Calculated properties

- cubic SnO2 (Pa-3, no. 205), (311) slab: r2SCAN meta-GGA surface energy 1.55 J/m²
- Ca3ZnGe2 (Pnma, no. 62): r²SCAN+rVV10 calculated band gap 0.00 eV